DFT results

r²SCAN gives W replacing Sc at the Σ = 3 (112)[1-10] symmetrical tilt grain boundary in Cu3Au-type Al3Sc (segregant areal density 1.22 nm^-2) a d_min(W-Al) of 2.66 angstrom, a Bader charge qB of the W impurity of -3.63 e and a normal expansion relative to the clean grain boundary of -0.10 angstrom.